Calculated properties

Compound & Space group & System & Method & Remark & Result \\
\hline
Al7BN8 & Cm & W on B's site, an ordered alloy, with the pure elements as reservoirs & DFT-HSE06 & not converged with the cell's size; a hybrid suits this metal reservoir poorly; not checked against measurements & formation energy in the -3 charge state with the Fermi level at the valence band maximum 17.31 eV \\
antimonselite (antimony triselenide) & - & substitutional tin impurity at the selenium site (Sn_{Se}), Wyckoff position 4c, coordinated by 3 Sb at an average distance of 2.87 Å, most favourable growth conditions, Δμ_Sn = -0.47 eV and Δμ_Se = -0.48 eV relative to the elemental phases & r²SCAN+rVV10 with HSE06 band edges & not checked against measurements & formation energy in the +4 charge state with the Fermi level at the valence band maximum -1.05 eV; formation energy in the +3 charge state with the Fermi level at the valence band maximum -0.24 eV; formation energy in the +2 charge state with the Fermi level at the valence band maximum 0.12 eV; formation energy in the +1 charge state with the Fermi level at the valence band maximum 0.95 eV; formation energy in the 0 charge state with the Fermi level at the valence band maximum 1.31 eV; midgap formation energy 1.31 eV \\
rock-salt lead selenide & - & substitutional potassium impurity at the lead site (K_{Pb}), under the most favourable growth conditions for the dopant, Δμ_K = -1.97 eV and Δμ_Pb = -1.05 eV relative to the elemental phases & r²SCAN+rVV10 with HSE06 band edges & not checked against measurements & formation energy in the -1 charge state with the Fermi level at the valence band maximum -0.03 eV; midgap formation energy -0.39 eV \\
zinc-blende CdTe & F-43m & C on Cd's site, in the growth that favours it most, with chemical potentials relative to the elements of 0 eV for C and -1.03 eV for Cd & r²SCAN+rVV10 with HSE06 band edges & not checked against measurements & formation energy in the +2 charge state with the Fermi level at the valence band maximum 4.20 eV; formation energy in the +1 charge state with the Fermi level at the valence band maximum 4.44 eV; formation energy in the 0 charge state with the Fermi level at the valence band maximum 5.00 eV; formation energy in the -1 charge state with the Fermi level at the valence band maximum 6.74 eV; formation energy in the -2 charge state with the Fermi level at the valence band maximum 9.00 eV; midgap formation energy 5.00 eV \\
ordered In0.5Al0.5P & P-4m2 & copper interstitial (Cu_{i}), under the most favourable growth conditions for the dopant, Δμ_Cu = 0 eV relative to the elemental phase & r²SCAN with HSE06 band edges + a hydrogenic model with r²SCAN's band mass & a lower state may be missing; not checked against measurements & formation energy in the 0 charge state with the Fermi level at the valence band maximum 2.21 eV \\
ordered Mg0.25Zn0.75Se & P-43m & substitutional tantalum impurity at the magnesium site (Ta_{Mg}), alloy with ordered site occupancies, growth conditions best suited to forming the defect, μ_Ta − μ_Ta(elemental) = -0.07 eV, μ_Mg − μ_Mg(elemental) = -1.49 eV & r²SCAN with HSE06 band edges & an unsure finite-size correction; not checked against measurements & formation energy in the +3 charge state with the Fermi level at the valence band maximum -1.28 eV \\
In3AlAs4 & P-43m & Be on Al's site, an ordered alloy, in the growth that favours it most, with chemical potentials relative to the elements of -0.11 eV for Be and -0.92 eV for Al & r²SCAN+rVV10 with HSE06 band edges & not checked against measurements & formation energy in the -1 charge state with the Fermi level at the valence band maximum 0.84 eV; midgap formation energy 0.32 eV \\
rutile GeO2 & P42/mnm & Sr on Ge's site, in the growth that favours it most, with chemical potentials relative to the elements of -6.12 eV for Sr and -3.25 eV for Ge & r²SCAN with HSE06 band edges + a polaron self-interaction correction & not converged with the cell's size; not checked against measurements & formation energy in the -1 charge state with the Fermi level at the valence band maximum 9.26 eV \\
ordered PbZr0.5Ti0.5O3 & R3m & substitutional lithium impurity at the zirconium site (Li_{Zr}), under the most favourable growth conditions for the dopant, Δμ_Li = -2.95 eV and Δμ_Zr = -9.04 eV relative to the elemental phases & r²SCAN with HSE06 band edges & not checked against measurements & formation energy in the -1 charge state with the Fermi level at the valence band maximum 3.85 eV; formation energy in the -3 charge state with the Fermi level at the valence band maximum 4.94 eV; midgap formation energy -0.87 eV \\
ordered Ga0.25Al0.75P & P-43m & copper interstitial (Cu_{i}), atomically ordered alloy, growth limit most favourable to defect formation, copper chemical potential of 0 eV measured from the element & r²SCAN with HSE06 band edges & a lower state may be missing; not checked against measurements & formation energy in the +1 charge state with the Fermi level at the valence band maximum -0.03 eV; midgap formation energy 1.12 eV \\
Zn4SeS3 & P-43m & interstitial Na, an ordered alloy, in the growth that favours it most, with chemical potentials relative to the elements of -1.11 eV for Na & r²SCAN with HSE06 band edges + a hydrogenic model with r²SCAN's band mass & a lower state may be missing; not checked against measurements & formation energy in the 0 charge state with the Fermi level at the valence band maximum 2.66 eV \\
ordered Hf0.5Zr0.5O2 & P21 & substitutional erbium impurity at the zirconium site (Er_{Zr}), alloy with ordered site occupancies, growth conditions best suited to forming the defect, μ_Er − μ_Er(elemental) = -8.1 eV, μ_Zr − μ_Zr(elemental) = -9.04 eV & r²SCAN with HSE06 band edges + a polaron self-interaction correction & the guest's 4f shell is frozen; not checked against measurements & formation energy in the 0 charge state with the Fermi level at the valence band maximum 1.73 eV \\